Computed values

| Compound | Symmetry | Method | Result |
|---|---|---|---|
| AuGa3O6 | P2/m | PET-MAD, harmonic, on a structure that the potential relaxed and DFT didn't | lowest Γ-point optical phonon frequency from a machine-learned potential (negative if imaginary) 71 1/cm; highest zone-centre mode wavenumber from an ML force field neglecting LO/TO splitting 774 1/cm; lowest cell-doubling zone-boundary phonon frequency (MLIP, imaginary modes shown as negative) 33 1/cm; most negative phonon frequency (MLIP, 0 if no imaginary modes) 0 1/cm; MLIP maximum phonon frequency 804 1/cm; ⟨ωph⟩ (ML potential) 375 1/cm |
| Al4PdPt4Rh2Y | I4/mmm | r2SCAN | formation enthalpy -1.14 eV atom⁻¹ |
| 2H-NbTe2 | P63/mmc | r2SCAN+rVV10 | formation enthalpy -0.54 eV atom⁻¹ |
| Th2ReOs7B8 | P1 | r2SCAN | formation enthalpy -0.47 eV atom⁻¹ |
| Al2N | P3 | r2SCAN | calculated bandgap 0.00 eV |
| I3PbSn | P-3m1 | HSE06 with spin-orbit coupling | Eg,dir − Eg (HSE06+SOC) 0.00 eV; HSE06 energy gap without minus with spin-orbit interaction 0.28 eV; non-SOC HSE06 bandgap 0.49 eV |
| AlHf6P2 | Pnnm | r2SCAN+rVV10 | net spin moment 0.00 μB/atom |
| FIr2O3 | P-1 | r2SCAN | mass density 11.34 g cm⁻³; energy above the convex hull of competing phases 66 meV atom⁻¹; energy of cohesion 4.93 eV atom⁻¹; electronic DOS g(EF) 0.43 per eV per atom |
| MnTe3Y | P-1 | r2SCAN+rVV10 | atomic volume 34.7 Å3/atom |
| F3Pb2 | P2_1/m | r2SCAN+rVV10 | net spin moment 0.00 μB/atom |
| Zn3MnO4 | P3m1 | r2SCAN+U | formation enthalpy -1.77 eV atom⁻¹ |
| Fe4O9W2 | C2 | r2SCAN+U | formation enthalpy -1.72 eV atom⁻¹ |